Computed values

compound & symmetry & system & functional & remark & result \\
\hline
Zn$_2$HfO$_4$ & Fd$\bar{3}$m, No. 227 & - & LDA & - & V/N 11.1 Å³/atom \\
MoIr$_3$ & P6$_3$/mmc, No. 194 & (11$\bar{2}$0)-plane biaxial strain: +1.2% & r²SCAN & without LO-TO splitting & highest optical phonon frequency at Γ 206 cm⁻¹ \\
AgInSeS & I2$_1$2$_1$2$_1$, No. 24 & - & SOGGA & - & V/N 25.1 Å³/atom \\
RbLiGeF$_6$ & P312, No. 149 & - & PBEsol & - & enthalpy of formation -2.77 eV atom⁻¹ \\
ordered Cd$_{0.2}$Zn$_{0.8}$Se & R3m, No. 160 & (0001)-plane biaxial strain: -2.25% & PBEsol & - & wavenumber of the lowest-lying optical phonon at the Brillouin zone centre (negative if imaginary) 29.30 cm⁻¹ \\
ZrMoN$_2$ & Amm2, No. 38 & - & r²SCAN & - & V/N 11.1 Å³/atom \\
RbLaSe$_2$ & P$\bar{3}$m1, No. 164 & - & PBEsol & - & bulk modulus B$_0$ 33 GPa \\
BiGaSe$_2$Te & P2$_1$/m, No. 11 & external pressure of 3 GPa & HSE06+D3(BJ) & doubtful: the gap is so narrow that the bands may be crossed or inverted & calculated bandgap energy 0.14 eV \\
Cd$_5$HgZn$_2$Te$_8$ & P3m1, No. 156 & - & HSE06 & - & calculated minimum direct energy gap 1.152 eV \\
Mg$_4$SSe$_2$Te & Pmm2, No. 25 & - & LDA & - & static dielectric constant ε$_0$ 7.3 \\
Zn2SeTe & P3m1 & - & HSE06 & - & effective mass of electrons 0.14 m0 \\
CaAgSb & F$\bar{4}$3m, No. 216 & - & PBEsol & - & wavenumber of the lowest-lying optical phonon at the Brillouin zone centre (negative if imaginary) 123.7 cm⁻¹ \\